r2SCAN meta-GGA gives Ti2Nb3Co4CuGe5 [No. 5] a volume of 15.2 Å³/atom.
r2SCAN meta-GGA gives MgSnVO3F3 [Pmn21] a volume of 11.4 Å³/atom.